Crystal	Symmetry	Functional	Result
NbMoAgAl5	Pmm2	PBEsol	atomic volume 15.5 Å^3/atom
YHfIrZn	F-43m	HSE06	calculated Eg 0.00 eV
TaPt2Se5Te	Cm	HISS	calculated Eg 0.00 eV
Ge2TiF8	C2/m	rVV10	lowest zone-center optical phonon frequency (negative if imaginary) 44.13 cm^-1